Relaxed structures from a DFT study of the aqueous cleavage of the Si-O bond of Si(OH)3-OH by OH⁻; 2 further explicit waters

They can include metastable forms and fragments. Learned potentials proposed many of the starting structures.

The reactants' complex (9 H, 7 O and 1 Si atoms, charge -1, singlet), relaxed in B3LYP-D4 in a continuum of water:
17
pbc="F F F"
O -1.426 2.209 -1.275
Si -1.213 0.913 -0.249
O -0.394 1.455 1.083
O -0.514 -0.335 -0.938
O -2.746 0.638 0.332
O 2.099 0.015 -1.203
O 0.073 -2.286 0.75
O 1.791 -0.219 1.579
H -0.667 2.437 -1.833
H 0.387 0.909 1.342
H 1.105 -0.144 -1.178
H -3.408 0.361 -0.317
H 2.475 -0.769 -1.628
H -0.713 -2.468 1.285
H -0.213 -1.579 0.091
H 1.246 -1.034 1.501
H 2.117 -0.102 0.657

The products' complex (9 H, 7 O and 1 Si atoms, charge -1, singlet), relaxed in B3LYP-D4 in a continuum of water:
17
pbc="F F F"
O 1.595 -2.192 -0.258
Si 0.529 -1.188 0.535
O 1.482 0.021 1.13
O 0.053 -2.078 1.86
O 1.815 2.143 -0.584
O -0.691 -0.7 -0.354
O -0.503 1.446 -1.807
O -3.022 -0.277 0.819
H 1.2 -2.919 -0.761
H 1.654 0.784 0.525
H -0.743 -1.766 2.314
H 2.54 2.007 -1.214
H 0.985 1.978 -1.105
H -0.608 0.607 -1.243
H -1.244 2.018 -1.558
H -2.129 -0.429 0.383
H -2.915 0.545 1.319

An intermediate (9 H, 7 O and 1 Si atoms, charge -1, singlet), relaxed in B3LYP-D4 in a continuum of water:
17
pbc="F F F"
O 0.284 2.172 1.531
Si -0.422 0.99 0.541
O 0.935 -0.1 0.906
O 0.031 1.003 -1.108
O -1.794 2.069 0.262
O -1.487 -0.217 1.075
O 0.353 -1.448 -2.367
O 0.977 -2.655 0.117
H -0.253 2.976 1.57
H 1.799 0.303 0.746
H -0.536 1.592 -1.627
H -2.571 1.615 -0.091
H -1.041 -1.036 1.335
H 0.6 -2.004 -1.597
H 0.236 -0.556 -1.963
H 1.01 -1.712 0.448
H 1.879 -2.993 0.223
